Computed values

Calculations on the band of the bend of OH bonded to Si (mixed with the Si-O stretch of OH bonded to Si; the higher in wavenumber of 2 such; one mode per cell) at the reacting site after the step O-HfI3* + H2S → O-HfI2(SH)* + HI (earlier: HfI4 binds at O-H and loses I as HI) on α-cristobalite SiO2(101) with 4.9 single silanols per nm² (1.6 nm² cell) with r²SCAN+rVV10 (remark: the product may have lower forms) yield a relative weight of the specified vibration in the band of 57 %.